Simulation summary

1. Hf2 Pd9 V1 (#123): r²SCAN saturation magnetisation μ_0M_s 0.11 T, P(EF) 62 %
2. InCrCl3 (Pm-3m): r2SCAN+U saturation magnetisation μ_0M_s 0.38 T, P(EF) 100 %
3. Ba1 Cl6 Mn1 Na1 (#5): r2SCAN+U+rVV10 saturation magnetisation μ_0M_s 0.19 T
4. Ba1 Pt1 Y1 (#129): r²SCAN saturation magnetisation μ_0M_s 0.018 T, P(EF) -2 %
5. Ba1 Ca3 Cu1 (#221): r²SCAN saturation magnetisation μ_0M_s 0.011 T, P(EF) 13 %
6. Na2Co2F7 (C2/m): r2SCAN+U saturation magnetisation μ_0M_s 0.085 T
7. Br8 Na2 Np1 Pb1 (#10): r2SCAN+U saturation magnetisation μ_0M_s 0.084 T
8. Fe8 Ga1 (#139): r²SCAN saturation magnetisation μ_0M_s 2.26 T, P(EF) -41 %
9. Ca6 Mn1 P5 (#193): r2SCAN+rVV10 saturation magnetisation μ_0M_s 0.14 T, P(EF) 100 %
10. Sc2AuAl (Amm2): r²SCAN saturation magnetisation μ_0M_s 0.038 T, P(EF) 2 %
11. SrCoF6 (R-3): r2SCAN+U saturation magnetisation μ_0M_s 0.11 T
12. LaSc2Ni9 (R-3m): r²SCAN saturation magnetisation μ_0M_s 0.11 T, P(EF) -36 %
13. Mo2OF8 (C2/m): r2SCAN+U+rVV10 saturation magnetisation μ_0M_s 0.14 T
14. Au1 Ba4 Ga1 (#15): r²SCAN saturation magnetisation μ_0M_s 0.005 T, P(EF) -1 %
15. Br1 Cr1 Po1 (#156): r2SCAN+rVV10 saturation magnetisation μ_0M_s 0.42 T
16. Nb1 Sn2 Ti3 (#65): r²SCAN saturation magnetisation μ_0M_s 0.087 T, P(EF) 30 %